Calculated properties

r2SCAN+rVV10 gives Ni2Al5 in I4/mmm (+2.4% uniaxial strain along [110], other dimensions held) a density of states within about 0.2 eV of the Fermi level of 0.302 states/eV per atom. PET-MAD-S 1.6 (machine-learned potential) gives CdIn2Se4 in I-4m2 an energy relative to the I-42m structure of 173.2 meV/atom. optB88-vdW predicts that HgZrCO in P3m1 (remark: doubtful: the gap is so narrow that the bands may be inverted) has a mean electron mass of 0.40 m_e. r2SCAN predicts that CaCu5 in P6/mmm has a lattice constant a of 5.075 Å, a lattice constant c of 3.987 Å, a density of 6.680 g/cm³ and a mean distance to the nearest neighbour of 2.550 Å. Experimentally, it has a = 5.09 Å (hP6).